{"compound": "tetragonal Ru-Ir-Ni compound Ru4Ir4Ni", "space_group": "No. 139", "method": "r²SCAN", "lattice parameter a [angstrom]": 8.039, "c-axis lattice parameter [angstrom]": 3.774, "volumetric mass density [g/cm^3]": 16.77, "average distance from each atom to its closest neighbor [angstrom]": 2.630, "closest atom–atom distance [angstrom]": 2.587}